Computed values

Formula  Symmetry  Case  Method  Remark  Result
BPSe4  I-4, no. 82  H(i)[0] defect, 30-atom cell, from the pure elements  LDA  doubtful: it includes the strain energy of another functional's geometry  ΔE_f 0.62 eV
Ir7Co  Fm-3m, no. 225  Rh(Co) defect, 1 in 4  r2SCAN  doubtful  net spin magnetization integrated over the cell 9.798 μ_B